DFT results

## Ni5AuCu2In4 (P3m1, #156), Zn_{Cu} (next to 3 Au, 5 In and 6 Ni), 1 out of 6
r²SCAN results
near-Fermi-level density of states (DOS, window half-width ≈ 0.4 eV): 0.501 states/eV per atom

## IrRhGe4 (1 0 0) (I41/amd, #141), 8.3-Å-thick slab
r2SCAN-L results
electron work function: 4.64 eV

## ScAgGe (P-6m2, #187), Al_{Ge}, 1 out of 12
r²SCAN results
near-Fermi-level density of states (DOS, window half-width ≈ 0.4 eV): 0.267 states/eV per atom

## Ni2VPO7 (Cm, #8), neutral vanadium on the Ni site, 33-atom supercell
r2SCAN+rVV10 results
cell spin magnetic moment: 13 Bohr magnetons
max. atomic spin moment m_s: 1.692 Bohr magnetons

## LaRhNiP2 (Cmme, #67), Al_{Ni}, 1 out of 6
TM results
remark: doubtful: it includes the strain energy of another functional's geometry
substitutional energy: 1.67 eV

## PtPd3Ag2 (0 0 1) (P21/m, #11), 8.4-Å-thick slab
vdW-DF-C09 results
remark: doubtful: it includes the strain energy of another functional's geometry
γ_surf: 1.89 J m⁻²

## MgAgF4 (0 0 1) (P21/c, #14), 5.4-Å-thick slab
HSE12 results
remark: doubtful: it includes the strain energy of another functional's geometry
γ_surf: 0.44 J m⁻²

## HfMoGe (0 0 1) (Pnma, #62), 4.1-Å-thick slab
optB86b-vdW results
remark: doubtful: it includes the strain energy of another functional's geometry
γ_surf: 2.41 J m⁻²

## Ag2HgBr4 (1 0 1) (I-42m, #121), 5.4-Å-thick slab
HISS results
theoretical E_g: 3.86 eV

## In3Ga4As7 (R3), neutral In interstitial, 28-atom cell
SG4 results
theoretical width of the largest electronic gap close to E_F: 0.448 eV
theoretical gap between the highest occupied and lowest unoccupied levels: 0.000 eV

## Ni2GeSi (Pmc21, #26)
r²SCAN results
mean atomic volume: 12.6 Å^3/atom

## Ga7AlAs7Sb (R3m), neutral Ga vacancy (site 2 of 7), 48-atom cell
r2SCAN+D4 results
theoretical gap between the highest occupied and lowest unoccupied levels: 0.000 eV

## MgCu2SiSe4 (Pmn21), Sb substituting for Si, 1 in 4
MACE-MPA-0 (machine-learned potential) results
substitutional energy: 1.27 eV

## Sn3Ge4 (R-3m, #166), As_{Ge} (site 2 of 4), 1 out of 24
GGA-PBEsol results
remark: doubtful: it relaxed to a cell whose proportions differ from the given one's by over 8%
substitutional energy: 0.22 eV

## Sr3NbTi2O9 (P-3m1, #164), neutral Ti_{Sr} (site 2 of 2), 30-atom supercell, elemental reference states
DFT-LDA results
remark: doubtful: it includes the strain energy of another functional's geometry
energy of formation: 4.17 eV

## Ti3CrRu4 (P4/mmm)
GGA-PBEsol results
magnetization M: 0.23 μB/atom

## IrB (Cmcm), (100) surface, 6.0 Å film
r2SCAN+SOC results
near-Fermi-level density of states (DOS, window half-width ≈ 0.2 eV): 0.398 states/eV per atom

## Ti6V6CrCu2 (Fmmm, #69)
HSE results
mean atomic volume: 14.3 Å^3/atom

## BaPdZn2 (Cmcm), (001) surface, 11.3 Å film
SevenNet-0 (machine-learned potential) results
γ_surf: 0.56 J m⁻²

## Cd4Zn4S5Te3 (P3m1, #156), neutral V_{S} (site 1 of 5), 48-atom supercell, elemental reference states
r2SCAN+SOC results
remark: doubtful: it includes the strain energy of another functional's geometry
energy of formation: 3.27 eV

## CuIn3 (P21/m), (110) surface, 3.5 Å film
GGA-PBEsol results
γ_surf: 0.71 J m⁻²

## Mg2YPd4Al (R-3m), La substituting for Y, 1 in 4
HSEsol results
near-Fermi-level density of states (DOS, window half-width ≈ 0.4 eV): 0.323 states/eV per atom

## MgZr2Al (P4/mmm, #123), neutral V_{Al}, 36-atom supercell
r²SCAN results
near-Fermi-level density of states (DOS, window half-width ≈ 0.4 eV): 0.821 states/eV per atom

## BaMgS2 (1 0 0) (Pnma, #62), 7.1-Å-thick slab
HSE results
IP: 5.71 eV

## P2Te3 (C2/m, #12)
rVV10 results
mean atomic volume: 27.2 Å^3/atom

## Rb2Mn3S4 (C2/m, #12)
HSE results
remark: not the ground state
theoretical width of the largest electronic gap close to E_F: 2.261 eV
theoretical gap between the highest occupied and lowest unoccupied levels: 2.261 eV
max. atomic spin moment m_s: 4.442 Bohr magnetons

## OII-HfO2, Ru_{Hf}, 1 out of 8
DFT-LDA results
remark: doubtful: it includes the strain energy of another functional's geometry
substitutional energy: 9.95 eV

## ZnBa2CuO4 (P4/mmm, #123)
revTPSS results
near-Fermi-level density of states (DOS, window half-width ≈ 0.4 eV): 0.097 states/eV per atom

## Fe2Co2PtNi (P-3m1, #164)
HSEsol results
near-Fermi-level density of states (DOS, window half-width ≈ 0.2 eV): 0.225 states/eV per atom
electron spin polarization in an energy window around E_F: -15.47 %
max. atomic spin moment m_s: 3.309 Bohr magnetons

## La3IrAu (Cmcm, #63), neutral V_{Ir}, 30-atom supercell
r²SCAN results
mean outward NN displacement Δr around the defect: 0.019 Å
greatest distance moved by any host atom: 0.094 Å

## Ca2Ga2Al5 (P4/mmm, #123), neutral V_{Al} (12-fold site), 36-atom supercell
HSE results
near-Fermi-level density of states (DOS, window half-width ≈ 0.4 eV): 0.279 states/eV per atom

## Pt2Pd4B (Fddd, #70), Fe_{Pd}, 1 out of 16
PET-OMat-S (machine-learned potential) results
substitutional energy: 0.19 eV